Computed values

At the DFT-LDA level, γ-AlH₃ (010) (slab thickness = 11.0 Å) shows an IP of 6.20 eV.
At the DFT (PBE) level, Hf₅ZrN₆ in P-6m2 shows a lattice parameter a of 3.156 Å and a lattice parameter c of 16.35 Å.